A neutral missing N atom (v_N) in TaN (space group P-6m2) (36-atom supercell at -2.4% (0001) epitaxial strain) was studied in DFT-PBEsol, where its density of electronic states g(E) within roughly 0.4 eV on either side of the Fermi level equals 0.157 states/eV per atom. A neutral N interstitial defect (Nᵢ) in face-centered cubic Mg (27-atom simulation cell) was studied in RPBE, where its density of electronic states g(E) within roughly 0.4 eV on either side of the Fermi level equals 0.476 states/eV per atom. Within DFT (r2SCAN), Bi incorporated on the Sn sublattice (Bi_Sn) in ZrSnSe₄ (space group P2/m) (1-in-4 replacement) (remark: doubtful) is found to have a density of electronic states g(E) within roughly 0.4 eV on either side of the Fermi level of 0.213 states/eV per atom. Within PBEsol+D3(BJ), SrAg₂ (space group Imma) is found to have a density of electronic states g(E) within roughly 0.4 eV on either side of the Fermi level of 0.382 states/eV per atom.